Computed values

At the r2SCAN level, the C_{O} defect in α-aluminum oxide (space group No. 167) (remark: the spin is unsure) shows a m_loc(C), q = +5, PAW-sphere projection of 0.37 μB.